Interstitial Si in 4H-SiC (P63mc) (4H polytype, charge +4, C3v symmetry) was studied in HSE06 at r2SCAN's lattice, where its interatomic distance d_Si–C from the defect Si, averaged over 4 adjacent C atoms equals 1.823 Å.

Within CCSD(T)//ωB97X-D3(BJ), the gas-phase DI channel e⁻ + TiClI → 2e⁻ + TiCl⁺ + I (remark: not checked against measurements) is found to have an Eth (thermochemical, 0 K) of 10.69 eV.

An O atom (bonded to 3 Ga; 2.77 Å from the defect) at an O vacancy (charge +2; the missing O was bonded to 3 Ga; nearest metals Ga at 2.0 Å, Ga at 2.1 Å, Ga at 2.5 Å, In at 3.0 Å and Ga at 3.3 Å) in In-Ga-O in the amorphous phase (In:Ga at. ratio 1:5) was studied in HSE06 on r2SCAN geometries (remark: such values missed their lab check; a learned potential made the glass), where its ¹⁷O QCC (C_Q) equals 6.02 MHz.

A Zn atom (bonded to 4 O; 3.67 Å from the defect) at interstitial H (charge -1; as H on metal; nearest metals Zn at 1.8 Å, Zn at 1.9 Å, In at 2.1 Å, Zn at 2.9 Å and Zn at 3.0 Å) in In-Zn-O in the amorphous phase (In:Zn at. ratio 1:3) was studied in LAK on r2SCAN geometries (remark: such values missed their lab check; a learned potential made the glass; usually not the lowest form at this charge), where its QCC C_Q for Zn-67 equals 20.7 MHz.

Within rev-vdW-DF2, Si in place of one Ti atom in the top plane of the Si/Ti-terminated C54-TiSi2(131) surface (axes a < b < c) (remark: this method missed its lab check on pure metals) is found to have a substitution energy E_sub (Si on the Ti site, elemental solid reference states) of 1.33 eV and a ΔE_seg (this site minus the equivalent site at 4.6 Å depth) of -2.48 eV.

gaseous CoBr⁻ (anion of: cobalt monobromide) was studied in ωB97M-V//ωB97X-D3(BJ) (remark: a ground state's spin is unsure), where its ground-state multiplicity equals 4.

Within r2SCAN, an In atom (bonded to 4 O; to 5 O without the defect; 3.64 Å from the defect) at interstitial H (charge -1; as H on metal; nearest metals In at 1.8 Å, Zn at 1.8 Å, In at 3.0 Å, Zn at 3.1 Å and Zn at 3.2 Å) in amorphous In-Ga-Zn oxide (In:Ga:Zn = 2:1:2) (remark: not checked against measurements; a learned potential made the glass; usually not the lowest form at this charge; without the cell's charged background, about 0.2 eV higher per unit of positive charge; with the core hole its sign may differ) is found to have an In 1s binding energy shift in the initial-state approximation, relative to the In mean in the pristine film of -0.01 eV and an In 1s binding energy shift without final-state effects, relative to the same atom in the absence of the defect of -0.28 eV.

The band of the O-H stretch of hydrogen-bonded OH bonded to Si (2 modes per cell) at the reacting site before the step Hf-O-H* + ZrCl4 → Hf-O-ZrCl3* + HCl (earlier: HfCl4 binds at O-H and loses Cl as HCl, then H2O replaces the grafted group's Cl with OH, releasing HCl (three times)) on hydroxylated α-cristobalite SiO2(101) (single silanols, 4.9 OH/nm²) (1.6 nm² cell) was studied in PBEsol (remark: not checked against measurements), where its IR band intensity per simulation cell (electric field along the surface normal) equals 540 km/mol.